ThSc8La7O24 [#6]
functional: r²SCAN
density: 6.06 g/cm³
energy above competing phases: 29 meV/atom
cohesive energy: 7.15 eV/atom
states at Fermi level: 0.21 per eV per atom

MgCuAgSiTe4 [#7]
functional: r2SCAN+rVV10
density: 5.25 g/cm³
cohesive energy: 3.31 eV/atom

Be7CdGe7SiN16 [#1]
functional: r2SCANh
density: 5.12 g/cm³

Cu11IrNi14Co18 [#160]
functional: r²SCAN
density: 9.59 g/cm³
energy above competing phases: 25 meV/atom
cohesive energy: 4.54 eV/atom
states at Fermi level: 0.70 per eV per atom

LaBa4CsSi6 [#59]
functional: r2SCAN+rVV10
density: 4.42 g/cm³
energy above competing phases: 59 meV/atom
cohesive energy: 4.06 eV/atom
states at Fermi level: 0.26 per eV per atom

Ni2CuH3 [I4/mmm]
functional: r²SCAN
density: 7.87 g/cm³
energy above competing phases: 67 meV/atom
cohesive energy: 3.31 eV/atom
states at Fermi level: 0.31 per eV per atom

BS [C2/m]
functional: rev-vdW-DF2
density: 2.53 g/cm³
energy above competing phases: -62 meV/atom

baddeleyite (zirconia)
functional: r²SCAN
density: 5.78 g/cm³
energy above competing phases: -364 meV/atom
cohesive energy: 7.53 eV/atom
measured: density 5.73 g/cm³ (monoclinic, free from Hf), cohesive energy 7.562 eV per atom (monoclinic, 0 K)

Ga13Cs3As10 [#148]
functional: PBEsol
density: 5.38 g/cm³
energy above competing phases: 42 meV/atom
states at Fermi level: 0.07 per eV per atom

B3AsP2 [Cmc21]
functional: r²SCAN
density: 3.81 g/cm³
energy above competing phases: 24 meV/atom
cohesive energy: 5.04 eV/atom

Ti2CoAl3 [P63/mmc]
functional: r²SCAN
density: 4.42 g/cm³
energy above competing phases: 51 meV/atom
cohesive energy: 4.61 eV/atom
states at Fermi level: 0.44 per eV per atom

TiHf2O6 [#2]
functional: r²SCAN
density: 7.02 g/cm³
energy above competing phases: 37 meV/atom
cohesive energy: 7.43 eV/atom

K2SeCl4 [#139]
functional: r2SCAN+rVV10
density: 2.47 g/cm³
energy above competing phases: 35 meV/atom
cohesive energy: 2.90 eV/atom

Ir3CuGa6 [P3m1]
functional: r²SCAN
density: 11.25 g/cm³
energy above competing phases: 68 meV/atom
cohesive energy: 4.60 eV/atom
states at Fermi level: 0.37 per eV per atom

Ir2SnTeSe2 [#4]
functional: r2SCAN+rVV10
density: 10.74 g/cm³
energy above competing phases: 166 meV/atom
cohesive energy: 4.65 eV/atom
states at Fermi level: 0.31 per eV per atom

Ga2IrCo3Ta2 [#115]
functional: r²SCAN
density: 13.23 g/cm³
energy above competing phases: 8 meV/atom
cohesive energy: 5.80 eV/atom
states at Fermi level: 0.18 per eV per atom